Relaxed structures from a DFT study of an adlayer of atomic H on Al-terminated D023-ZrAl3(110)

They can include metastable forms and reference structures, such as a clean host or a free molecule. Learned potentials proposed many of the starting structures, and made any amorphous part.

A slab (Al66H18Zr18), relaxed in rev-vdW-DF2 with the first 48 atoms held:
102
Lattice="12.1265 0 0 -0.2084 12.1247 0 0 0 25" pbc="T T F"
Al 6.063 0 6
Al 0.993 1.01 6
Al 8.05 2.021 6
Al 2.979 3.031 6
Al 10.036 4.042 6
Al 4.966 5.052 6
Al -0.104 6.062 6
Al 6.952 7.073 6
Al 1.882 8.083 6
Al 8.938 9.094 6
Al 3.869 10.104 6
Al 10.925 11.114 6
Al 3.529 0.505 7.417
Zr 10.662 1.439 7.417
Zr 5.437 2.602 7.417
Al 0.444 3.537 7.417
Al 7.502 4.546 7.417
Zr 2.508 5.481 7.417
Zr 9.41 6.644 7.417
Al 4.416 7.579 7.417
Al 11.474 8.588 7.417
Zr 6.481 9.523 7.417
Zr 1.256 10.685 7.417
Al 8.389 11.62 7.417
Al 6.063 0 8.834
Al 0.993 1.01 8.834
Al 8.05 2.021 8.834
Al 2.979 3.031 8.834
Al 10.036 4.042 8.834
Al 4.966 5.052 8.834
Al -0.104 6.062 8.834
Al 6.952 7.073 8.834
Al 1.882 8.083 8.834
Al 8.938 9.094 8.834
Al 3.869 10.104 8.834
Al 10.925 11.114 8.834
Zr 3.451 0.581 10.25
Al 10.584 1.516 10.25
Al 5.515 2.525 10.25
Zr 0.522 3.46 10.25
Zr 7.423 4.623 10.25
Al 2.43 5.558 10.25
Al 9.488 6.567 10.25
Zr 4.495 7.502 10.25
Zr 11.396 8.665 10.25
Al 6.403 9.599 10.25
Al 1.334 10.608 10.25
Zr 8.467 11.543 10.25
Al 8.064 1.972 11.634
Al 10.001 4.031 11.631
Al 1.888 8.089 11.559
Al 5.875 12.114 11.594
Al 0.991 1.015 11.693
Al 2.968 3.069 11.684
Al 4.948 5.043 11.659
Al 12.002 6.057 11.661
Al 6.941 7.103 11.732
Al 8.96 9.104 11.7
Al 3.892 10.094 11.654
Al 10.951 11.087 11.667
Zr 10.673 1.436 13.024
Zr 2.485 5.526 13.022
Al 8.521 11.58 13.041
Zr 5.496 2.571 13.115
Zr 9.41 6.658 13.084
Zr 1.317 10.683 13.116
Al 3.342 0.743 13.191
Al 7.477 4.689 13.161
Al 11.517 8.541 13.157
Zr 6.493 9.615 13.164
Al 0.462 3.546 13.34
Al 4.44 7.607 13.253
Al 1.857 8.02 14.209
H 2.927 11.325 14.228
Al 6.511 0.146 14.297
H 7.087 3.181 14.255
Al 10.055 4.118 14.372
Al 4.975 5.159 14.357
Al 9.028 9.124 14.447
Al 10.909 11.065 14.398
H 5.017 1.086 14.452
Al 8.426 2.002 14.575
Al -0.082 6.07 14.57
H 5.537 10.699 14.64
Al 0.906 1.114 14.708
Al 2.921 3.139 14.688
Al 6.883 7.006 14.748
H 3.217 4.995 14.828
Al 3.802 9.78 14.751
H 11.122 0.732 14.868
H 4.902 3.426 14.854
H 8.941 7.4 14.909
H 7.317 9.122 14.945
H 0.47 11.111 14.924
H 7.529 0.924 15.631
H 9.016 3.442 15.636
H 9.953 10.136 15.603
H -0.101 6.162 16.18
H 1.047 1.037 16.292
H 2.934 2.948 16.27
H 6.914 7.038 16.348
H 3.919 9.996 16.33

A slab (Al66H18Zr18), relaxed in rev-vdW-DF2 with the first 48 atoms held:
102
Lattice="12.1265 0 0 -0.2084 12.1247 0 0 0 25" pbc="T T F"
Al 6.063 0 6
Al 0.993 1.01 6
Al 8.05 2.021 6
Al 2.979 3.031 6
Al 10.036 4.042 6
Al 4.966 5.052 6
Al -0.104 6.062 6
Al 6.952 7.073 6
Al 1.882 8.083 6
Al 8.938 9.094 6
Al 3.869 10.104 6
Al 10.925 11.114 6
Al 3.529 0.505 7.417
Zr 10.662 1.439 7.417
Zr 5.437 2.602 7.417
Al 0.444 3.537 7.417
Al 7.502 4.546 7.417
Zr 2.508 5.481 7.417
Zr 9.41 6.644 7.417
Al 4.416 7.579 7.417
Al 11.474 8.588 7.417
Zr 6.481 9.523 7.417
Zr 1.256 10.685 7.417
Al 8.389 11.62 7.417
Al 6.063 0 8.834
Al 0.993 1.01 8.834
Al 8.05 2.021 8.834
Al 2.979 3.031 8.834
Al 10.036 4.042 8.834
Al 4.966 5.052 8.834
Al -0.104 6.062 8.834
Al 6.952 7.073 8.834
Al 1.882 8.083 8.834
Al 8.938 9.094 8.834
Al 3.869 10.104 8.834
Al 10.925 11.114 8.834
Zr 3.451 0.581 10.25
Al 10.584 1.516 10.25
Al 5.515 2.525 10.25
Zr 0.522 3.46 10.25
Zr 7.423 4.623 10.25
Al 2.43 5.558 10.25
Al 9.488 6.567 10.25
Zr 4.495 7.502 10.25
Zr 11.396 8.665 10.25
Al 6.403 9.599 10.25
Al 1.334 10.608 10.25
Zr 8.467 11.543 10.25
Al 0.962 0.996 11.641
Al 8.052 2.006 11.585
Al 10.06 4.05 11.6
Al 12.001 6.08 11.592
Al 1.876 8.093 11.593
Al 3.878 10.095 11.58
Al 4.944 5.041 11.658
Al 6.949 7.077 11.711
Al 10.9 11.114 11.66
Al 5.832 12.102 11.655
Al 2.966 3.002 11.767
Al 8.977 9.1 11.766
Al 7.337 4.717 13.038
Zr 10.607 1.497 13.065
Zr 5.511 2.593 13.101
Zr 2.506 5.502 13.07
Al 4.375 7.567 13.135
Al 11.475 8.672 13.136
Zr 1.258 10.708 13.058
Al 0.441 3.611 13.238
Zr 6.454 9.495 13.184
Al 8.245 11.719 13.162
Al 3.547 0.519 13.287
Zr 9.378 6.713 13.465
H 7.138 3.202 14.146
H 8.901 4.821 14.072
Al 0.051 6.224 14.232
Al 3.733 10.028 14.218
H 9.515 2.54 14.343
Al 1.889 8.113 14.291
Al 1.019 1.122 14.355
Al 4.944 5.092 14.419
Al 10.888 11.157 14.386
Al 8.927 9.395 14.547
Al 5.904 0.025 14.567
Al 6.67 7.047 14.559
Al 10.416 4.045 14.745
H 5.418 10.254 14.75
Al 7.988 1.718 14.759
Al 2.949 2.951 14.753
H 11.229 0.804 14.878
H 4.966 3.346 14.902
H 3.221 4.961 14.876
H 0.553 11.385 14.872
H 10.6 6.078 14.991
H 7.163 8.915 15.004
H 8.163 6.565 15.145
H 9.565 7.955 15.111
H 5.753 5.989 15.697
H 9.953 10.376 15.653
H 5.928 0.007 16.176
H 8.158 1.919 16.33
H 10.307 3.96 16.327
H 2.972 2.989 16.355

A slab (Al66H18Zr18), relaxed in rev-vdW-DF2 with the first 48 atoms held:
102
Lattice="12.1265 0 0 -0.2084 12.1247 0 0 0 25" pbc="T T F"
Al 6.063 0 6
Al 0.993 1.01 6
Al 8.05 2.021 6
Al 2.979 3.031 6
Al 10.036 4.042 6
Al 4.966 5.052 6
Al -0.104 6.062 6
Al 6.952 7.073 6
Al 1.882 8.083 6
Al 8.938 9.094 6
Al 3.869 10.104 6
Al 10.925 11.114 6
Al 3.529 0.505 7.417
Zr 10.662 1.439 7.417
Zr 5.437 2.602 7.417
Al 0.444 3.537 7.417
Al 7.502 4.546 7.417
Zr 2.508 5.481 7.417
Zr 9.41 6.644 7.417
Al 4.416 7.579 7.417
Al 11.474 8.588 7.417
Zr 6.481 9.523 7.417
Zr 1.256 10.685 7.417
Al 8.389 11.62 7.417
Al 6.063 0 8.834
Al 0.993 1.01 8.834
Al 8.05 2.021 8.834
Al 2.979 3.031 8.834
Al 10.036 4.042 8.834
Al 4.966 5.052 8.834
Al -0.104 6.062 8.834
Al 6.952 7.073 8.834
Al 1.882 8.083 8.834
Al 8.938 9.094 8.834
Al 3.869 10.104 8.834
Al 10.925 11.114 8.834
Zr 3.451 0.581 10.25
Al 10.584 1.516 10.25
Al 5.515 2.525 10.25
Zr 0.522 3.46 10.25
Zr 7.423 4.623 10.25
Al 2.43 5.558 10.25
Al 9.488 6.567 10.25
Zr 4.495 7.502 10.25
Zr 11.396 8.665 10.25
Al 6.403 9.599 10.25
Al 1.334 10.608 10.25
Zr 8.467 11.543 10.25
Al 8.069 1.973 11.637
Al 12.015 6.08 11.615
Al 1.867 8.078 11.593
Al 5.871 12.116 11.608
Al 0.992 1.005 11.685
Al 2.982 3.06 11.666
Al 10.012 4.04 11.662
Al 4.956 5.039 11.66
Al 6.94 7.102 11.739
Al 8.951 9.109 11.697
Al 3.88 10.089 11.665
Al 10.95 11.09 11.663
Zr 10.683 1.438 13.034
Zr 2.502 5.484 12.988
Al 8.515 11.585 13.04
Zr 5.498 2.572 13.13
Zr 9.426 6.672 13.098
Al 11.495 8.582 13.094
Zr 1.31 10.671 13.123
Al 3.35 0.727 13.186
Al 7.495 4.69 13.173
Zr 6.479 9.613 13.174
Al 0.508 3.494 13.339
Al 4.415 7.599 13.271
H 2.923 11.311 14.239
Al 6.517 0.142 14.316
H 7.101 3.173 14.265
Al 1.788 7.997 14.318
Al 10.092 4.118 14.42
Al 4.975 5.16 14.366
Al -0.095 6.07 14.355
Al 9.015 9.141 14.444
Al 10.91 11.063 14.396
H 5.073 1.113 14.511
Al 8.445 2.003 14.582
Al 0.922 1.095 14.716
Al 2.946 3.116 14.683
H 5.536 10.701 14.654
H 3.209 4.998 14.825
Al 6.877 7.004 14.758
Al 3.784 9.764 14.774
H 11.127 0.724 14.876
H 4.915 3.432 14.872
H 8.957 7.427 14.915
H 7.297 9.098 14.946
H 0.473 11.097 14.928
H 0.705 7.155 15.541
H 7.55 0.932 15.639
H 9.949 10.135 15.601
H 9.04 3.462 15.666
H 1.057 1.013 16.302
H 2.928 2.954 16.271
H 3.919 10.001 16.349
H 6.94 7.031 16.357

A slab (Al66H21Zr18), relaxed in rev-vdW-DF2 with the first 48 atoms held:
105
Lattice="12.1265 0 0 -0.2084 12.1247 0 0 0 25" pbc="T T F"
Al 6.063 0 6
Al 0.993 1.01 6
Al 8.05 2.021 6
Al 2.979 3.031 6
Al 10.036 4.042 6
Al 4.966 5.052 6
Al -0.104 6.062 6
Al 6.952 7.073 6
Al 1.882 8.083 6
Al 8.938 9.094 6
Al 3.869 10.104 6
Al 10.925 11.114 6
Al 3.529 0.505 7.417
Zr 10.662 1.439 7.417
Zr 5.437 2.602 7.417
Al 0.444 3.537 7.417
Al 7.502 4.546 7.417
Zr 2.508 5.481 7.417
Zr 9.41 6.644 7.417
Al 4.416 7.579 7.417
Al 11.474 8.588 7.417
Zr 6.481 9.523 7.417
Zr 1.256 10.685 7.417
Al 8.389 11.62 7.417
Al 6.063 0 8.834
Al 0.993 1.01 8.834
Al 8.05 2.021 8.834
Al 2.979 3.031 8.834
Al 10.036 4.042 8.834
Al 4.966 5.052 8.834
Al -0.104 6.062 8.834
Al 6.952 7.073 8.834
Al 1.882 8.083 8.834
Al 8.938 9.094 8.834
Al 3.869 10.104 8.834
Al 10.925 11.114 8.834
Zr 3.451 0.581 10.25
Al 10.584 1.516 10.25
Al 5.515 2.525 10.25
Zr 0.522 3.46 10.25
Zr 7.423 4.623 10.25
Al 2.43 5.558 10.25
Al 9.488 6.567 10.25
Zr 4.495 7.502 10.25
Zr 11.396 8.665 10.25
Al 6.403 9.599 10.25
Al 1.334 10.608 10.25
Zr 8.467 11.543 10.25
Al 6.058 0.007 11.618
Al 8.038 1.986 11.558
Al 10.014 3.976 11.602
Al 4.961 5.011 11.628
Al -0.029 6.061 11.577
Al 3.836 10.162 11.646
Al 0.986 1.018 11.692
Al 2.996 3.023 11.697
Al 1.891 8.103 11.675
Al 8.918 9.083 11.748
Al 10.904 11.13 11.69
Al 6.96 7.068 11.753
Zr 2.514 5.524 13.025
Zr 1.237 10.666 13.01
Zr 10.668 1.481 13.092
Zr 5.509 2.537 13.145
Al 7.457 4.605 13.148
Zr 9.542 6.536 13.148
Al 4.47 7.495 13.13
Zr 6.379 9.607 13.12
Al 3.343 0.633 13.161
Al 0.627 3.417 13.202
Al 11.354 8.762 13.193
Al 8.503 11.569 13.194
H 10.977 5.207 13.258
Al 8.203 2.153 14.179
Al 5.005 5.125 14.304
H 11.053 7.205 14.319
H 4.839 8.969 14.261
Al 5.407 12.026 14.334
Al 10.344 3.949 14.526
Al 1.83 8.101 14.487
Al 0.235 5.959 14.636
Al 8.874 9.135 14.649
Al 3.474 10.182 14.604
H 6.715 10.947 14.629
Al 1.032 0.959 14.68
H 6.47 1.486 14.733
Al 2.982 3.1 14.706
H 9.283 5.296 14.735
Al 6.942 6.964 14.67
Al 10.93 11.09 14.705
H 11.325 0.833 14.836
H 3.253 5.006 14.831
H 8.761 7.304 14.78
H 7.051 8.804 14.787
H 0.674 11.228 14.819
H 4.897 3.396 14.871
H 3.078 8.683 15.609
H 11.515 4.884 15.688
H 0.699 7.485 15.671
H 4.357 11.241 15.659
H 8.987 9.224 16.236
H 1.234 1.113 16.252
H 2.917 3.047 16.294
H 6.807 6.834 16.268
H 10.835 11.013 16.292

A slab (Al66H21Zr18), relaxed in rev-vdW-DF2 with the first 48 atoms held:
105
Lattice="12.1265 0 0 -0.2084 12.1247 0 0 0 25" pbc="T T F"
Al 6.063 0 6
Al 0.993 1.01 6
Al 8.05 2.021 6
Al 2.979 3.031 6
Al 10.036 4.042 6
Al 4.966 5.052 6
Al -0.104 6.062 6
Al 6.952 7.073 6
Al 1.882 8.083 6
Al 8.938 9.094 6
Al 3.869 10.104 6
Al 10.925 11.114 6
Al 3.529 0.505 7.417
Zr 10.662 1.439 7.417
Zr 5.437 2.602 7.417
Al 0.444 3.537 7.417
Al 7.502 4.546 7.417
Zr 2.508 5.481 7.417
Zr 9.41 6.644 7.417
Al 4.416 7.579 7.417
Al 11.474 8.588 7.417
Zr 6.481 9.523 7.417
Zr 1.256 10.685 7.417
Al 8.389 11.62 7.417
Al 6.063 0 8.834
Al 0.993 1.01 8.834
Al 8.05 2.021 8.834
Al 2.979 3.031 8.834
Al 10.036 4.042 8.834
Al 4.966 5.052 8.834
Al -0.104 6.062 8.834
Al 6.952 7.073 8.834
Al 1.882 8.083 8.834
Al 8.938 9.094 8.834
Al 3.869 10.104 8.834
Al 10.925 11.114 8.834
Zr 3.451 0.581 10.25
Al 10.584 1.516 10.25
Al 5.515 2.525 10.25
Zr 0.522 3.46 10.25
Zr 7.423 4.623 10.25
Al 2.43 5.558 10.25
Al 9.488 6.567 10.25
Zr 4.495 7.502 10.25
Zr 11.396 8.665 10.25
Al 6.403 9.599 10.25
Al 1.334 10.608 10.25
Zr 8.467 11.543 10.25
Al 6.064 0.003 11.614
Al 8.057 2.001 11.562
Al 4.964 4.995 11.642
Al -0.076 6.03 11.64
Al 1.851 8.097 11.636
Al 0.987 1.023 11.687
Al 2.995 3.026 11.704
Al 10.059 4.036 11.655
Al 6.991 7.071 11.722
Al 8.913 9.095 11.734
Al 3.834 10.153 11.652
Al 10.902 11.139 11.676
Zr 2.53 5.583 13.039
Zr 1.227 10.656 13.007
Zr 10.678 1.478 13.081
Zr 5.519 2.507 13.129
Al 7.486 4.576 13.145
Zr 9.508 6.568 13.129
Al 4.608 7.443 13.088
Zr 6.38 9.6 13.131
Al 3.33 0.637 13.159
Al 0.606 3.458 13.174
Al 11.307 8.789 13.171
Al 8.506 11.574 13.193
Al 8.219 2.148 14.195
H 3.102 7.139 14.184
H 4.805 8.923 14.245
Al 5.071 5.052 14.328
H 11.044 7.227 14.253
Al 5.4 12.018 14.332
Al 10.309 3.992 14.429
Al 0.175 5.925 14.575
Al 1.678 8.241 14.56
Al 3.475 10.18 14.597
Al 1.033 0.973 14.673
H 6.491 1.475 14.723
Al 2.96 3.112 14.691
H 9.391 5.403 14.741
Al 6.958 6.924 14.713
Al 8.863 9.13 14.655
H 6.69 10.93 14.652
Al 10.922 11.106 14.706
H 11.332 0.848 14.831
H 3.315 5.007 14.82
H 8.787 7.315 14.788
H 7.055 8.793 14.794
H 0.676 11.237 14.81
H 4.873 3.331 14.854
H 4.34 11.252 15.65
H 11.523 4.85 15.657
H 0.656 7.4 15.671
H 2.984 8.81 15.692
H 1.238 1.115 16.246
H 9.004 9.262 16.236
H 2.898 3.074 16.28
H 6.896 6.887 16.316
H 10.858 11.024 16.293

A slab (Al66H21Zr18), relaxed in rev-vdW-DF2 with the first 48 atoms held:
105
Lattice="12.1265 0 0 -0.2084 12.1247 0 0 0 25" pbc="T T F"
Al 6.063 0 6
Al 0.993 1.01 6
Al 8.05 2.021 6
Al 2.979 3.031 6
Al 10.036 4.042 6
Al 4.966 5.052 6
Al -0.104 6.062 6
Al 6.952 7.073 6
Al 1.882 8.083 6
Al 8.938 9.094 6
Al 3.869 10.104 6
Al 10.925 11.114 6
Al 3.529 0.505 7.417
Zr 10.662 1.439 7.417
Zr 5.437 2.602 7.417
Al 0.444 3.537 7.417
Al 7.502 4.546 7.417
Zr 2.508 5.481 7.417
Zr 9.41 6.644 7.417
Al 4.416 7.579 7.417
Al 11.474 8.588 7.417
Zr 6.481 9.523 7.417
Zr 1.256 10.685 7.417
Al 8.389 11.62 7.417
Al 6.063 0 8.834
Al 0.993 1.01 8.834
Al 8.05 2.021 8.834
Al 2.979 3.031 8.834
Al 10.036 4.042 8.834
Al 4.966 5.052 8.834
Al -0.104 6.062 8.834
Al 6.952 7.073 8.834
Al 1.882 8.083 8.834
Al 8.938 9.094 8.834
Al 3.869 10.104 8.834
Al 10.925 11.114 8.834
Zr 3.451 0.581 10.25
Al 10.584 1.516 10.25
Al 5.515 2.525 10.25
Zr 0.522 3.46 10.25
Zr 7.423 4.623 10.25
Al 2.43 5.558 10.25
Al 9.488 6.567 10.25
Zr 4.495 7.502 10.25
Zr 11.396 8.665 10.25
Al 6.403 9.599 10.25
Al 1.334 10.608 10.25
Zr 8.467 11.543 10.25
Al -0.04 6.068 11.55
Al 6.033 0.001 11.629
Al 8.053 2.02 11.557
Al 10.014 3.997 11.581
Al 4.949 5.017 11.633
Al 3.846 10.136 11.638
Al 0.996 1.035 11.729
Al 2.988 3.041 11.691
Al 6.981 7.063 11.714
Al 1.871 8.121 11.653
Al 8.96 9.083 11.738
Al 10.935 11.118 11.718
Zr 1.29 10.683 13.018
Zr 10.624 1.517 13.148
Zr 5.478 2.578 13.058
Al 7.495 4.51 13.144
Zr 2.534 5.603 13.077
Zr 9.451 6.542 13.075
Al 4.581 7.496 13.096
Zr 6.438 9.557 13.066
Al 3.433 0.622 13.179
Al 0.684 3.443 13.225
Al 8.572 11.48 13.22
H 11.057 5.42 13.288
Al 11.477 8.6 13.268
Al 7.951 1.876 14.182
H 3.069 7.273 14.193
H 4.938 8.937 14.227
Al 5.087 5.082 14.326
Al 5.873 0.097 14.427
Al 10.494 4.09 14.412
H 6.99 11.011 14.377
H 9.067 5.086 14.51
Al 0.118 6.165 14.482
Al 3.74 10.331 14.552
Al 1.057 0.98 14.677
Al 3.024 3.093 14.71
Al 6.928 6.975 14.715
Al 8.973 9.023 14.676
Al 10.985 11.047 14.695
H 11.353 0.802 14.841
H 9.641 2.463 14.782
H 4.914 3.341 14.833
H 3.348 5.023 14.844
H 8.816 7.222 14.811
Al 1.778 8.482 14.813
H 7.114 8.828 14.772
H 0.727 11.244 14.82
H 11.453 5.042 15.61
H 4.7 11.46 15.65
H 3.384 9.214 15.761
H 1.246 1.142 16.25
H 1.216 8.014 16.246
H 2.959 3.059 16.298
H 6.898 6.94 16.32
H 8.996 9.229 16.255
H 10.899 10.961 16.282

A slab (Al66H21Zr18), relaxed in rev-vdW-DF2 with the first 48 atoms held:
105
Lattice="12.1265 0 0 -0.2084 12.1247 0 0 0 25" pbc="T T F"
Al 6.063 0 6
Al 0.993 1.01 6
Al 8.05 2.021 6
Al 2.979 3.031 6
Al 10.036 4.042 6
Al 4.966 5.052 6
Al -0.104 6.062 6
Al 6.952 7.073 6
Al 1.882 8.083 6
Al 8.938 9.094 6
Al 3.869 10.104 6
Al 10.925 11.114 6
Al 3.529 0.505 7.417
Zr 10.662 1.439 7.417
Zr 5.437 2.602 7.417
Al 0.444 3.537 7.417
Al 7.502 4.546 7.417
Zr 2.508 5.481 7.417
Zr 9.41 6.644 7.417
Al 4.416 7.579 7.417
Al 11.474 8.588 7.417
Zr 6.481 9.523 7.417
Zr 1.256 10.685 7.417
Al 8.389 11.62 7.417
Al 6.063 0 8.834
Al 0.993 1.01 8.834
Al 8.05 2.021 8.834
Al 2.979 3.031 8.834
Al 10.036 4.042 8.834
Al 4.966 5.052 8.834
Al -0.104 6.062 8.834
Al 6.952 7.073 8.834
Al 1.882 8.083 8.834
Al 8.938 9.094 8.834
Al 3.869 10.104 8.834
Al 10.925 11.114 8.834
Zr 3.451 0.581 10.25
Al 10.584 1.516 10.25
Al 5.515 2.525 10.25
Zr 0.522 3.46 10.25
Zr 7.423 4.623 10.25
Al 2.43 5.558 10.25
Al 9.488 6.567 10.25
Zr 4.495 7.502 10.25
Zr 11.396 8.665 10.25
Al 6.403 9.599 10.25
Al 1.334 10.608 10.25
Zr 8.467 11.543 10.25
Al 8.052 2.007 11.553
Al 10.049 4.042 11.576
Al 4.97 4.997 11.629
Al 5.859 12.119 11.612
Al 0.98 1.048 11.686
Al 2.978 3.02 11.708
Al -0.069 6.021 11.679
Al 1.872 8.091 11.688
Al 8.922 9.078 11.732
Al 3.835 10.173 11.678
Al 10.899 11.138 11.654
Al 6.959 7.049 11.76
Zr 1.24 10.709 13.004
Al 3.334 0.664 13.131
Zr 10.668 1.434 13.089
Zr 5.499 2.505 13.114
Zr 2.52 5.522 13.076
Zr 9.525 6.57 13.13
Al 4.515 7.468 13.129
Zr 6.405 9.583 13.129
Al 7.506 4.551 13.182
Al 11.325 8.831 13.171
Al 8.534 11.522 13.225
Al 0.517 3.486 13.277
H 11.097 7.286 14.122
Al 8.161 2.044 14.172
Al 10.044 3.926 14.211
H 4.831 8.944 14.22
Al 5.066 5.064 14.302
Al 5.377 12.001 14.297
Al 1.811 8.112 14.411
Al 0.985 0.916 14.648
Al 3.421 10.211 14.593
H 6.44 1.469 14.727
Al 2.969 3.049 14.725
Al 6.985 6.923 14.697
Al 8.887 9.14 14.68
H 6.616 10.889 14.682
Al 10.997 11.081 14.691
H 4.901 3.328 14.842
H 3.328 4.903 14.788
H 10.009 5.53 14.815
Al 0.147 5.934 14.79
H 1.975 6.248 14.769
H 8.8 7.29 14.812
H 7.072 8.78 14.797
H 11.268 0.909 14.893
H 1.7 10.769 14.907
H 0.571 7.715 15.463
H 3.036 8.726 15.517
H 4.303 11.248 15.632
H 1.322 1.084 16.196
H 2.968 3.04 16.315
H 12.022 5.423 16.275
H 6.81 6.845 16.292
H 9.013 9.251 16.263
H 10.991 10.978 16.279

A slab (Al66H24Zr18), relaxed in rev-vdW-DF2 with the first 48 atoms held:
108
Lattice="12.1265 0 0 -0.2084 12.1247 0 0 0 25" pbc="T T F"
Al 6.063 0 6
Al 0.993 1.01 6
Al 8.05 2.021 6
Al 2.979 3.031 6
Al 10.036 4.042 6
Al 4.966 5.052 6
Al -0.104 6.062 6
Al 6.952 7.073 6
Al 1.882 8.083 6
Al 8.938 9.094 6
Al 3.869 10.104 6
Al 10.925 11.114 6
Al 3.529 0.505 7.417
Zr 10.662 1.439 7.417
Zr 5.437 2.602 7.417
Al 0.444 3.537 7.417
Al 7.502 4.546 7.417
Zr 2.508 5.481 7.417
Zr 9.41 6.644 7.417
Al 4.416 7.579 7.417
Al 11.474 8.588 7.417
Zr 6.481 9.523 7.417
Zr 1.256 10.685 7.417
Al 8.389 11.62 7.417
Al 6.063 0 8.834
Al 0.993 1.01 8.834
Al 8.05 2.021 8.834
Al 2.979 3.031 8.834
Al 10.036 4.042 8.834
Al 4.966 5.052 8.834
Al -0.104 6.062 8.834
Al 6.952 7.073 8.834
Al 1.882 8.083 8.834
Al 8.938 9.094 8.834
Al 3.869 10.104 8.834
Al 10.925 11.114 8.834
Zr 3.451 0.581 10.25
Al 10.584 1.516 10.25
Al 5.515 2.525 10.25
Zr 0.522 3.46 10.25
Zr 7.423 4.623 10.25
Al 2.43 5.558 10.25
Al 9.488 6.567 10.25
Zr 4.495 7.502 10.25
Zr 11.396 8.665 10.25
Al 6.403 9.599 10.25
Al 1.334 10.608 10.25
Zr 8.467 11.543 10.25
Al 10.02 3.986 11.564
Al 4.954 5 11.632
Al -0.05 6.087 11.555
Al 1.843 8.12 11.647
Al 3.837 10.156 11.648
Al 5.863 12.12 11.611
Al 0.987 1.02 11.68
Al 8.058 1.985 11.664
Al 3.009 3.044 11.689
Al 6.979 7.051 11.731
Al 10.882 11.12 11.717
Al 8.927 9.089 11.752
Zr 1.239 10.678 12.986
Al 3.338 0.636 13.142
Zr 10.671 1.525 13.102
Zr 5.498 2.493 13.103
Al 7.509 4.474 13.145
Zr 2.47 5.62 13.114
Zr 9.505 6.533 13.089
Al 4.598 7.436 13.096
Zr 6.389 9.575 13.132
Al 0.712 3.361 13.167
Al 11.382 8.681 13.181
Al 8.487 11.571 13.203
H 11.131 5.446 13.3
H 4.815 8.914 14.23
Al 5.091 5.043 14.298
H 3.055 7.19 14.255
Al 5.439 12 14.292
Al 10.56 4.09 14.38
Al 8.073 1.898 14.514
H 9.089 5.048 14.467
H 1.177 5.406 14.575
Al 1.71 8.391 14.587
Al 8.923 9.066 14.639
Al 3.506 10.245 14.586
Al 1.056 0.947 14.678
H 9.89 2.484 14.711
Al 3.014 3.063 14.669
Al 11.962 6.442 14.731
Al 6.954 6.93 14.708
H 6.586 10.805 14.726
Al 10.93 11.089 14.669
H 11.338 0.813 14.813
H 6.154 1.472 14.763
H 4.876 3.317 14.816
H 3.366 4.987 14.816
H 8.814 7.222 14.798
H 7.093 8.771 14.784
H 0.683 11.217 14.795
H 4.351 11.336 15.621
H 11.384 4.986 15.674
H 3.069 8.954 15.726
H 0.752 7.59 15.813
H 8.055 1.959 16.113
H 9.031 9.203 16.222
H 1.217 1.089 16.256
H 2.893 3.047 16.255
H 6.893 6.854 16.31
H 10.86 10.987 16.255

A slab (Al66H24Zr18), relaxed in rev-vdW-DF2 with the first 48 atoms held:
108
Lattice="12.1265 0 0 -0.2084 12.1247 0 0 0 25" pbc="T T F"
Al 6.063 0 6
Al 0.993 1.01 6
Al 8.05 2.021 6
Al 2.979 3.031 6
Al 10.036 4.042 6
Al 4.966 5.052 6
Al -0.104 6.062 6
Al 6.952 7.073 6
Al 1.882 8.083 6
Al 8.938 9.094 6
Al 3.869 10.104 6
Al 10.925 11.114 6
Al 3.529 0.505 7.417
Zr 10.662 1.439 7.417
Zr 5.437 2.602 7.417
Al 0.444 3.537 7.417
Al 7.502 4.546 7.417
Zr 2.508 5.481 7.417
Zr 9.41 6.644 7.417
Al 4.416 7.579 7.417
Al 11.474 8.588 7.417
Zr 6.481 9.523 7.417
Zr 1.256 10.685 7.417
Al 8.389 11.62 7.417
Al 6.063 0 8.834
Al 0.993 1.01 8.834
Al 8.05 2.021 8.834
Al 2.979 3.031 8.834
Al 10.036 4.042 8.834
Al 4.966 5.052 8.834
Al -0.104 6.062 8.834
Al 6.952 7.073 8.834
Al 1.882 8.083 8.834
Al 8.938 9.094 8.834
Al 3.869 10.104 8.834
Al 10.925 11.114 8.834
Zr 3.451 0.581 10.25
Al 10.584 1.516 10.25
Al 5.515 2.525 10.25
Zr 0.522 3.46 10.25
Zr 7.423 4.623 10.25
Al 2.43 5.558 10.25
Al 9.488 6.567 10.25
Zr 4.495 7.502 10.25
Zr 11.396 8.665 10.25
Al 6.403 9.599 10.25
Al 1.334 10.608 10.25
Zr 8.467 11.543 10.25
Al 8.06 1.965 11.63
Al 10.02 3.987 11.563
Al 4.943 5.003 11.635
Al -0.049 6.086 11.551
Al 3.834 10.142 11.637
Al 5.839 12.105 11.636
Al 1 1.03 11.699
Al 3.019 3.037 11.699
Al 6.983 7.088 11.697
Al 1.843 8.125 11.655
Al 8.94 9.092 11.746
Al 10.895 11.128 11.716
Zr 1.262 10.697 12.988
Zr 10.643 1.53 13.103
Zr 5.577 2.544 13.095
Al 7.436 4.67 13.084
Zr 2.471 5.613 13.109
Zr 9.503 6.546 13.086
Al 4.575 7.448 13.079
Zr 6.388 9.551 13.116
Al 3.435 0.629 13.151
Al 0.714 3.355 13.183
Al 11.399 8.693 13.182
Al 8.484 11.537 13.194
H 11.126 5.448 13.308
H 7.204 3.164 14.194
H 4.817 8.907 14.207
Al 5.039 5.093 14.328
H 3.033 7.2 14.262
Al 10.549 4.094 14.386
H 9.066 5.043 14.436
Al 5.627 12.112 14.41
H 1.145 5.348 14.541
H 9.702 2.522 14.61
Al 1.755 8.45 14.611
Al 8.929 9.068 14.641
Al 3.597 10.313 14.57
Al 1.064 0.97 14.664
Al 8.015 1.603 14.727
Al 3.076 3.015 14.655
Al 11.992 6.461 14.71
Al 6.938 6.94 14.733
Al 10.943 11.101 14.669
H 11.325 0.832 14.821
H 4.965 3.354 14.842
H 3.327 4.962 14.824
H 8.826 7.233 14.8
H 7.106 8.781 14.771
H 6.457 10.643 14.75
H 0.699 11.243 14.793
H 4.426 11.409 15.623
H 11.366 5.042 15.668
H 3.133 9.033 15.713
H 0.813 7.61 15.807
H 1.214 1.118 16.242
H 2.954 3.013 16.241
H 9.032 9.219 16.222
H 8.15 1.785 16.312
H 6.928 6.91 16.336
H 10.874 10.978 16.254
